Simulation summary

triclinic NaTlV2O12P2 (P-1) / HSE06 / formation energy per atom -2.1 eV atom⁻¹
orthorhombic Ni7Sr14O27 (Immm) / r²SCAN / shear modulus G 66 GPa / E 168 GPa